DFT results

## corundum (Al2O3), Ni(i) defect, charge +2, spin 1, about S6 symmetry
hybrid DFT (HSE06) results
net spin on all the Al atoms: -0.01 electrons
net spin on all the Ni atoms: 1.63 electrons
net spin on all the O atoms: 0.38 electrons

## wurtzite AlN (P63mc), Sc(Al)–Vac(N) complex, charge -1, spin 1, about Cs symmetry
hybrid DFT (HSE06) results
net spin on all the Al atoms: 0.92 electrons
net spin on all the N atoms: 0.42 electrons
net spin on all the Sc atoms: 0.66 electrons